| formula | space group | case | method | result |
|---|---|---|---|---|
| RbNi2B2 | Cmcm | - | r²SCAN | net magnetic moment 0.0 μB/atom |
| LiAgCu$_2$HfTe$_2$S$_2$ | Cmm2 | - | DD-r²SCANH with spin-orbit coupling | computed band gap 2.5 eV |
| ArHgXe$_{34}$ | P$\bar{6}$m2 | (10$\bar{1}$3) surface plane | r²SCAN+rVV10 | surface energy 0.1 J/m2 |
| CsMo$_{30}$Sb$_{12}$P$_{24}$ | Pmm2 | - | r²SCAN+rVV10 | bulk modulus 51 GPa |